Computed values

1. RuMnP₂(001) slab [P2₁/m], 12.0 Å film: GGA-PBEsol (remark: doubtful) surface formation energy 2.40 J/m^2
2. Sn₄SO₃, 2D sheet: SevenNet-0 (machine-learned potential) ΔEf -0.99 eV atom⁻¹
3. Si₂CGe [Pmn2₁]: r²SCAN ΔEf 0.28 eV atom⁻¹
4. Sr2AgO4 [I4/mmm]: SevenNet-l3i5 (machine-learned potential) (remark: without LO-TO splitting) highest-frequency Γ mode without LO–TO splitting 560 cm^-1
5. Al₂NP [R3m], Si_P defect, 1 in 7: GGA-PBE (remark: doubtful: it includes the strain energy of another functional's geometry) ΔE_sub 2.42 eV
6. LaSi2TaO8 [I-4m2], (100) surface, 3.4 Å film: HSE06 theoretical lowest direct band-gap energy E_dir 3.275 eV
7. tetragonal SnF₂(001) slab, 12.4 Å film: GGA-PBEsol ionization energy 5.67 eV
8. ordered Sn₀.₂₅Ge₀.₇₅Te [Cm]: PET-MAD-S 1.6 (machine-learned potential) ΔEf -0.09 eV atom⁻¹
9. InGaSSe [R3m], sheet, 1 layer: PBE+D3(BJ) ionization energy 5.79 eV
10. Sc5AlN6 [P2/m], neutral N vacancy (site 3 of 4), 24-atom cell, from the pure elements: MACE-MPA-0 (machine-learned potential) defect formation energy 3.41 eV
11. La2YScO6 [Pm]: GGA-PBE static dielectric constant κ 18.2
12. Mg2Pb [Fm-3m]: LDA (VWN) theoretical bandgap energy 0.00 eV
13. Pb3Sn2SSe4 [R3m], (11-20) surface, 4.2 Å film: r²SCAN mean nearest-neighbour distance 2.752 Å, distance between the top and bottom atomic planes of the slab 2.247 Å, closest atom–atom distance 2.642 Å
14. Ta2Nb4C3 [C2/m]: LDA (remark: without LO-TO splitting) highest-frequency Γ mode without LO–TO splitting 659 cm^-1
15. Ta₂O₅(010) slab [Cmmm], 19.7 Å film: r²SCAN conduction band minimum below the vacuum level 4.48 eV [measured: Ta2O5 (phase not stated): electron affinity 3.3 eV]
16. Mg₃NH₃ [Pm3̄m], neutral V_N defect, 56-atom cell: r2SCAN+D3(BJ) (remark: doubtful) total spin moment per cell 1 μ_B
17. In₂NAs [R3m]: PW91 density of electronic states g(E) within roughly 0.2 eV on either side of the Fermi level 0.196 states/eV per atom, average electron speed at the Fermi level 3.573 10⁵ m/s
18. ZrSrO₂ [R3m]: GGA-PBEsol bulk modulus B 76 GPa
19. Ga₃AsSb₂(112̄0) slab [P3m1], 8.6 Å film: GGA-PBE surface formation energy 0.43 J/m^2
20. MgGeN₂ [R3m]: GGA-PBEsol polycrystalline shear modulus in the Voigt-Reuss-Hill approximation 69.66 GPa, Young's modulus E in the Hill approximation 178.8 GPa, elastic stiffness constant C11 259.6 GPa, elastic stiffness constant C12 92.57 GPa, elastic stiffness constant C13 58.99 GPa
21. Si₄GeC₃ [P4̄3m]: revTPSS (remark: doubtful) density of electronic states g(E) within roughly 0.4 eV on either side of the Fermi level 0.131 states/eV per atom
22. ordered GaSb₀.₅As₀.₅ [Pmm2], S_As defect (site 2 of 2), 1 in 6: GGA-PBE cell parameter a 4.257 Å, lattice parameter b 12.76 Å, c lattice constant 5.955 Å, ⟨dNN⟩ (dopant site, 4-fold coordination) 2.543 Å, relative variation of the volume per atom 0.621 %
23. AuAlSe2 [Pmn21], sheet, 1 layer: PBE+D3 theoretical bandgap energy 0.74 eV
24. NbLaBa₂O₆(010) slab [C2/m], 9.2 Å film: GGA-PBE conduction band minimum below the vacuum level 2.91 eV